Simulation summary

1. CuAu [P4/mmm], constrained to the CuIn lattice: PET-MAD-S 1.6 (machine-learned potential) (remark: without LO-TO splitting) top zone-centre optical mode 116 cm^-1
2. Au₅Ag₆Al₃ [P3m1]: SevenNet-0 (machine-learned potential) (remark: without LO-TO splitting) top zone-centre optical mode 322 cm^-1
3. Al2Nb [P6/mmm]: SevenNet-l3i5 (machine-learned potential) (remark: without LO-TO splitting) top zone-centre optical mode 380 cm^-1
4. Zr₃Ni₃Sb₄ [I4̄3d], under 7.5 GPa: PET-OMAD-S (machine-learned potential) (remark: without LO-TO splitting) top zone-centre optical mode 305 cm^-1
5. Si₃C₂Ge [P3m1]: PET-OMat-S (machine-learned potential) (remark: without LO-TO splitting) top zone-centre optical mode 801 cm^-1
6. SnSiO₄ [P6̄m2]: SevenNet-0+D3(BJ) (machine-learned potential) (remark: without LO-TO splitting) top zone-centre optical mode 1175 cm^-1
7. beta-lithium aluminide [Fd3̄m]: MACE-MPA-0 (machine-learned potential) (remark: without LO-TO splitting) top zone-centre optical mode 353 cm^-1
8. SnGeTe₂, free-standing 2D crystal: PET-MAD-S 1.6 (machine-learned potential) (remark: doubtful: it relaxed to a cell whose proportions differ from the given one's by over 8%; without LO-TO splitting) top zone-centre optical mode 184 cm^-1